B3LYP-D4/C-PCM with 12 explicit outer waters run on [Hg(C2H7NO)2]²⁺ dissolved in water, roughly seesaw, singlet, ligand bound by 2 alcohol OH and 2 amine N, protonated at coordinated alcohol O ×2; ligand, in any protonation state: ethanolamine finished: average distance from mercury to the coordinated amino nitrogen = 2.107 angstrom, average of the Hg–OH(alcohol) bond lengths = 2.702 angstrom, number of hydrogen bonds donated to outer-sphere water molecules = 6, hydrogen-bond number N_HB (donor: outer waters, acceptor: solute) = 2